Computed values

[r2SCAN+U] Ba5Ni5F29 in P1, No. 1: enthalpy of formation = -2.69 eV/atom
[r2SCAN+U] MnFe5O8 in C2/m: max. atomic moment = 4.09 μB, saturation magnetization = 0.69 T, E(lowest non-FM order) − E(FM) = -237 meV per magnetic atom; vs measured: Mn0.5Fe2.5O4 (alloy, spinel, Fd-3m): saturation moment per atom 0.643 μB